* SrSn₃ (P4mm): r²SCAN unscreened Drude plasma energy 3.36 eV, smallest principal value of unscreened ħω_p 2.21 eV, energy of the lowest-lying plasmon 12.41 eV, −ε1/ε2 at 633 nm 0.28, opaque-surface solar absorptance α_sol 32 %, visible transmittance T_vis at a film thickness of 10 nm 18 %
* Au₃Sn₂Bi₂ (C2/m): r²SCAN+rVV10 unscreened Drude plasma energy 5.84 eV, smallest principal value of unscreened ħω_p 4.64 eV, energy of the lowest-lying plasmon 10.88 eV, −ε1/ε2 at 633 nm 0.49, opaque-surface solar absorptance α_sol 29 %, visible transmittance T_vis at a film thickness of 10 nm 16 %
* Hf₅Ru₄Pd (P4/mmm): r²SCAN unscreened Drude plasma energy 4.05 eV, smallest principal value of unscreened ħω_p 3.97 eV, energy of the lowest-lying plasmon 12.70 eV, opaque-surface solar absorptance α_sol 46 %, visible transmittance T_vis at a film thickness of 10 nm 26 %, spectral width of the hyperbolic regime 0.00 eV
* CeBiNpN₂ (I4mm): r²SCAN unscreened Drude plasma energy 3.52 eV, energy of the lowest-lying plasmon 14.87 eV, opaque-surface solar absorptance α_sol 53 %, visible transmittance T_vis at a film thickness of 10 nm 43 %, average interband ε₂ between 800 and 2500 nm 19
* ordered Sr₀.₅Ca₂.₅Mg₂ (P4/mmm): r²SCAN unscreened Drude plasma energy 4.54 eV, smallest principal value of unscreened ħω_p 3.99 eV, energy of the lowest-lying plasmon 9.23 eV, −ε1/ε2 at 633 nm 0.90, opaque-surface solar absorptance α_sol 29 %, visible transmittance T_vis at a film thickness of 10 nm 49 %
* Sr₂Ir₃AgSb₄ (P4̄m2): r²SCAN unscreened Drude plasma energy 3.96 eV, smallest principal value of unscreened ħω_p 2.50 eV, energy of the lowest-lying plasmon 14.71 eV, −ε1/ε2 at 633 nm 0.39, opaque-surface solar absorptance α_sol 44 %, visible transmittance T_vis at a film thickness of 10 nm 47 %
* BaZnIn₃ (I4mm): r²SCAN unscreened Drude plasma energy 4.94 eV, smallest principal value of unscreened ħω_p 3.93 eV, energy of the lowest-lying plasmon 10.62 eV, −ε1/ε2 at 633 nm 0.10, opaque-surface solar absorptance α_sol 39 %, visible transmittance T_vis at a film thickness of 10 nm 20 %
* MgHfRh2 (Fm-3m): r²SCAN unscreened Drude plasma energy 3.16 eV, energy of the lowest-lying plasmon 13.62 eV, −ε1/ε2 at 633 nm 0.79, opaque-surface solar absorptance α_sol 41 %, visible transmittance T_vis at a film thickness of 10 nm 48 %, average interband ε₂ between 800 and 2500 nm 53
* PtCu₄Au₄ (I4/mmm): r²SCAN unscreened Drude plasma energy 6.34 eV, −ε1/ε2 at 633 nm 0.81, opaque-surface solar absorptance α_sol 29 %, visible transmittance T_vis at a film thickness of 10 nm 31 %, spectral width of the hyperbolic regime 0.00 eV, average interband ε₂ between 800 and 2500 nm 36
* La₈Mg (I4/mmm): r²SCAN unscreened Drude plasma energy 3.21 eV, smallest principal value of unscreened ħω_p 2.97 eV, energy of the lowest-lying plasmon 9.43 eV, −ε1/ε2 at 633 nm 0.84, opaque-surface solar absorptance α_sol 26 %, visible transmittance T_vis at a film thickness of 10 nm 21 %
* Rh₂FeAl (P4/mmm): r²SCAN unscreened Drude plasma energy 4.64 eV, smallest principal value of unscreened ħω_p 3.84 eV, energy of the lowest-lying plasmon 19.38 eV, opaque-surface solar absorptance α_sol 46 %, visible transmittance T_vis at a film thickness of 10 nm 21 %, spectral width of the hyperbolic regime 0.00 eV
* Ta₃V₃Rh₂ (R32): r²SCAN unscreened Drude plasma energy 3.54 eV, energy of the lowest-lying plasmon 10.80 eV, −ε1/ε2 at 633 nm 0.19, opaque-surface solar absorptance α_sol 33 %, visible transmittance T_vis at a film thickness of 10 nm 11 %, spectral width of the hyperbolic regime 0.00 eV
* SrZn4Si2 (Cmmm): r²SCAN unscreened Drude plasma energy 5.43 eV, smallest principal value of unscreened ħω_p 4.79 eV, energy of the lowest-lying plasmon 13.22 eV, opaque-surface solar absorptance α_sol 41 %, visible transmittance T_vis at a film thickness of 10 nm 14 %, spectral width of the hyperbolic regime 0.00 eV
* CaIr₂ZnSi (P4/nmm): r²SCAN unscreened Drude plasma energy 3.35 eV, energy of the lowest-lying plasmon 17.40 eV, −ε1/ε2 at 633 nm 0.01, opaque-surface solar absorptance α_sol 43 %, visible transmittance T_vis at a film thickness of 10 nm 22 %, spectral width of the hyperbolic regime 0.00 eV
* VWRhPt (Pmmm): r²SCAN unscreened Drude plasma energy 6.15 eV, smallest principal value of unscreened ħω_p 6.08 eV, opaque-surface solar absorptance α_sol 36 %, visible transmittance T_vis at a film thickness of 10 nm 11 %, spectral width of the hyperbolic regime 0.00 eV, average interband ε₂ between 800 and 2500 nm 31
* MgCo₃Ga₂ (P4/mmm): r²SCAN unscreened Drude plasma energy 3.42 eV, energy of the lowest-lying plasmon 17.23 eV, opaque-surface solar absorptance α_sol 46 %, visible transmittance T_vis at a film thickness of 10 nm 26 %, average interband ε₂ between 800 and 2500 nm 27